Ca6Pt5Au in Immm by PBEsol → lowest optical phonon frequency at Γ (imaginary shown as negative) 22.74 cm-1
Ba₂SnGe in Amm2 by MACE-MPA-0 (machine-learned potential) → lowest optical phonon frequency at Γ (imaginary shown as negative) 55.32 cm-1
HfZrW2C4 in C2/m by PET-MAD-S 1.6 (machine-learned potential) → lowest optical phonon frequency at Γ (imaginary shown as negative) 89.34 cm-1
RbLiWO4 in I-4 by PBEsol → lowest optical phonon frequency at Γ (imaginary shown as negative) 65.33 cm-1
Ge₃Si₂C in I4̄m2 by MACE-MPA-0 (machine-learned potential) → lowest optical phonon frequency at Γ (imaginary shown as negative) 96.54 cm-1
Pb₄O₂SBr₂ in C2/m by PBEsol → lowest optical phonon frequency at Γ (imaginary shown as negative) 45.81 cm-1
HfNb₂CN₂ in I4mm by PBEsol → lowest optical phonon frequency at Γ (imaginary shown as negative) 127.5 cm-1
SrTeF₆ in C2/m by PET-MAD-S 1.6 (machine-learned potential) → lowest optical phonon frequency at Γ (imaginary shown as negative) -63.52 cm-1
Ge2Si7C in R3m by PET-OMAD-S (machine-learned potential) → lowest optical phonon frequency at Γ (imaginary shown as negative) 56.28 cm-1
Sc₂As in P4/nmm by PBEsol → lowest optical phonon frequency at Γ (imaginary shown as negative) 120.7 cm-1
Mn₂Ge in P6̄2m by MACE-MPA-0 (machine-learned potential) (remark: doubtful: it relaxed to a cell whose proportions differ from the given one's by over 8%) → lowest optical phonon frequency at Γ (imaginary shown as negative) 105.3 cm-1
HfNi₈ in I4/mmm by PET-OMat-S (machine-learned potential) → lowest optical phonon frequency at Γ (imaginary shown as negative) 124.7 cm-1